First-principles data

PBEsol gives MoIr3Al2 (P4/mmm) (remark: without LO-TO splitting) an ω_max(Γ) of 414 cm-1.

PET-OMat-S (machine-learned potential) gives CoPt2Al4 (R-3m) (remark: without LO-TO splitting) an ω_max(Γ) of 334 cm-1.

PBEsol gives Tl2HgBr4 (C2/m) (remark: without LO-TO splitting) an ω_max(Γ) of 189 cm-1.

PET-OMat-S (machine-learned potential) predicts that Mn2TiS4 (Cm, no. 8) (remark: without LO-TO splitting) has an ω_max(Γ) of 392 cm-1.

MACE-MPA-0 (machine-learned potential) gives ScInN2 (P3m1) (remark: without LO-TO splitting) an ω_max(Γ) of 589 cm-1.

PET-OMat-S (machine-learned potential) gives CdBiSb (P3m1, no. 156) (remark: without LO-TO splitting) an ω_max(Γ) of 105 cm-1.

MACE-MPA-0 (machine-learned potential) predicts that SrPdZnGe2 (I-4m2, no. 119) (remark: without LO-TO splitting) has an ω_max(Γ) of 180 cm-1.

rVV10 gives VSe5 (Cmcm, no. 63) (remark: without LO-TO splitting) an ω_max(Γ) of 311 cm-1.

PBEsol predicts that Y2Hf2N3 (C2/m) (remark: without LO-TO splitting) has an ω_max(Γ) of 562 cm-1.

PBEsol gives CaRuBN (P4/nmm, no. 129) (remark: without LO-TO splitting) an ω_max(Γ) of 1303 cm-1.

EAM (force field) gives ZrPd5Ag2 (I4/mmm, no. 139) (remark: without LO-TO splitting) an ω_max(Γ) of 215 cm-1.

PBEsol predicts that Ba6NO3F2 (C2/m, no. 12) (remark: without LO-TO splitting) has an ω_max(Γ) of 330 cm-1.

PBEsol predicts that LaAg4Al2 (I4/mmm, no. 139) (remark: without LO-TO splitting) has an ω_max(Γ) of 355 cm-1.

MACE-MPA-0 (machine-learned potential) predicts that Ba3O2 (I4_1md, no. 109) (remark: without LO-TO splitting) has an ω_max(Γ) of 318 cm-1.

LDA+U gives CoTeI (C2/m, no. 12) (remark: without LO-TO splitting) an ω_max(Γ) of 267 cm-1.

PBEsol predicts that La2Y2Ge2O (I4/mmm, no. 139) (remark: without LO-TO splitting) has an ω_max(Γ) of 446 cm-1.